vdW-DF-cx gives Mg3Zn2O5 (R-3m, #166) a m_e* of 0.29 m_0.
DFT (PBE) gives InGaScAlO6 (Cm) (+0.75% biaxial strain in the (001) plane) a m_e* of 0.33 m_0.
SevenNet-l3i5 (machine-learned potential) gives ZrMoTi2O8 (C222, #21) an average volume per atom of 13.1 A^3/atom.
DFT (PBEsol) predicts that Mo3Nb2Cr3N8 (Pm, #6) (remark: not the ground state) has an electronic density of states near the Fermi level (within about 0.4 eV) of 0.444 states/eV per atom, a degree of spin polarisation around E_F of 18.57 % and a maximum local spin moment of 2.145 Bohr magnetons.